First-principles data

r²SCAN run on UMnZn2 (P21/m) finished: E_form = -0.09 eV atom⁻¹
r2SCAN0 run on Mg7Sc16SbO32 (P-43m) finished: magnetic moment = 0.00 μB per atom
r²SCAN run on D022 NbPd3 (I4/mmm) finished: magnetic moment = 0.00 μB per atom
r²SCAN run on Lu5Ga3 (P63/mcm), (11-22) surface finished: electron work function = 3.31 eV
r²SCAN run on BiGaO4 (Cmmm), (331) surface finished: γ_surf = 0.85 J m-2
r²SCAN run on Ce2GdSi2 (P4/mbm) (remark: the magnetic order is undecided) finished: magnetic moment = 2.04 μB per atom
r²SCAN run on BiO2 (C2/c) finished: depth of the hole polaron level = 0.67 eV, self-trapped hole (STH) binding energy = 0.17 eV
G₀W₀@r2SCAN, with the vacuum from r2SCAN run on pyrite-type MgTe2 (100) surface (Pa-3) finished: E_vac − E_VBM at the G0W0 level = 6.12 eV, G0W0 electron affinity = 3.90 eV